DFT results

At the HSE06 hybrid DFT level, the Ni_i defect in β-molybdenum disilicide (#180) shows a d_min(Ni–Si), q = 0 of 2.03 angstrom. At the DD-RSH-CAM level, interstitial Ni in FeSi-type RuSi (P213) shows a d_min(Ni–Si), q = +1 of 2.06 angstrom, a d_min(Ni–Si), q = 0 of 2.06 angstrom and a d_min(Ni–Si), q = -2 of 2.03 angstrom. According to r2SCAN meta-GGA, Ni on C's site in 4H-SiC (P63mc) (on the 2a site with 4 Si neighbours at a mean 1.89 Å) (remark: this charge state isn't settled) has a d_min(Ni–Si), q = -1 of 2.04 angstrom and a Ni off-site displacement, q = -1 of 0.24 angstrom.